Q: What does transition-state theory on HSE06-D3(BJ)//r2SCAN+rVV10 with a ωB97M-V cluster correction give for the reaction Ge2H6(g) → GeH3* + GeH3* (dissociative adsorption) at the two atoms of one dimer (bare Si and bare Si) on Si(001)-(2×1):Br surface, apart from the reacting sites (2.36 nm² surface cell) (remark: r2SCAN+rVV10 missed its lab check on barriers; a lower path may exist)?
A: The log10 r (r in s⁻¹ per free site), from the gas phase at 1 Torr and 400 °C is 2.4, the log10 r (r in s⁻¹ per free site), from the gas phase at 1 Torr and 600 °C is 2.2, the log10 r (r in s⁻¹ per free site), from the gas phase at 1 Torr and 800 °C is 2.1, the log10 r (r in s⁻¹ per free site), from the gas phase at 1 Torr and 1000 °C is 2.1, the log10 k_ads→TS (k in s⁻¹) at 400 °C is 7.7 and the log10 k_ads→TS (k in s⁻¹) at 600 °C is 8.8.

Q: What does transition-state theory on rev-vdW-DF2//r2SCAN+rVV10 give for the etch step (*O)2SiF2 + H(g) → (*O)SiHF2 + *O• (H• breaking the Si-O back bond, from the Si side; once the site has reacted with 1 HF) on α-cristobalite SiO2(101), θ(F) = 4.9 nm⁻² (1.63 nm² surface cell) (remark: r2SCAN+rVV10 missed its lab check on barriers; semilocal DFT tends to lower or remove radicals' barriers)?
A: The log10 r (r in s⁻¹ per free site) from the gas phase at 1 Torr, 25 °C is -27.5, the log10 r (r in s⁻¹ per free site) from the gas phase at 1 Torr, 250 °C is -13.5 and the log10 r (r in s⁻¹ per free site) from the gas phase at 1 Torr, 600 °C is -6.1.